Simulation summary

Compound & Symmetry & System & Method & Calculated band-gap energy [eV] \\
\hline
ordered Sn0.25Ge0.75S & - & free-standing 2D crystal & HSE06 & 2.32 \\
Cs3HBr2 & P-6m2, #187 & - & HSE06@PBE & 3.64 \\
CuCoTe4 & P2_1/c, #14 & - & PBE & 0.00 \\
RuMoSi & F-43m, #216 & (110)-oriented surface, 10.2 Å thick film & LDA & 0.00 \\
NiMgO2 & P4/mmm, #123 & - & PBEsol & 0.00 \\
AlGaNP & P3m1, #156 & - & HSE06 & 0.00 \\
Li4ZnCd3P4 & P-43m & - & HSE06@PBE & 1.50 \\
AlAuSe2 & Pmn2_1, #31 & free-standing 2D crystal, 2L & PBE+D3 & 0.57 \\